Computed values

* 4H-SiC in P63mc, O on C's site next to a vacancy of Si, 4H polytype, charge 0, spin 1, on the hexagonal site of C and the quasi-cubic site of Si, about Cs symmetry: HSE06 net unpaired spin on all carbon atoms combined 1.88 electrons, net unpaired spin on all oxygen atoms combined 0.00 electrons, net unpaired spin on all silicon atoms combined 0.11 electrons